DFT-HSE06 predicts that the point defect Cr(Si) in thortveitite-type Lu₂Si₂O₇ (1 of 6 replaced) (remark: doubtful: two programs disagree under PBEsol) has a largest local spin magnetic moment μ_spin of 1.637 μ_B.
r2SCAN+rVV10 predicts that CrRu₅Al₄ (P4/mmm) has a N(E) within ~0.2 eV of EF of 0.678 states/eV per atom, a spin polarization P close to the Fermi level of 19.10 % and a largest local spin magnetic moment μ_spin of 1.899 μ_B.
vdW-DF3-opt2 predicts that the point defect Ge(In) in ordered In₀.₅Al₀.₅Bi (I4̄2d) (1 of 8 replaced) (remark: doubtful: it includes the strain energy of another functional's geometry) has an energy of substitution of 0.6 eV.
DFT-HSE06 predicts that the (101̄0) surface of Zr₆RuIn (R3̄) (film 9.3 angstroms in thickness) (remark: doubtful: it includes the strain energy of another functional's geometry) has a surface energy σ of 1.9 J/m^2.
DFT-HSE06 predicts that the (112̄0) surface of HfNbCS (P6̄m2) (film 8.3 angstroms in thickness) (remark: doubtful: it includes the strain energy of another functional's geometry) has a surface energy σ of 2.3 J/m^2.
DFT-HSE06 gives the (112̄0) surface of KTaO₃ (R3̄) (film 10.9 angstroms in thickness) a theoretical energy gap of 6.0 eV. When bulk KTaO3 (perovskite, Pm-3m) is measured, the band gap is 3.6 eV.
DFT-r2SCAN predicts that the neutral point defect Bi(Pd) in SrPd₄Bi₂ (I4/mcm) (28 atoms/cell) has an average outward displacement of the defect's nearest neighbors of 0.102 Å and a largest displacement magnitude among host-lattice atoms of 0.361 Å.
DFT-HSE06 predicts that the point defect Zn(In) in InAl₅P₃Sb₃ (P3m1) (1 of 4 replaced) (remark: doubtful) has a net spin magnetic moment per cell of 0.000 μ_B and a largest local spin magnetic moment μ_spin of 0.000 μ_B.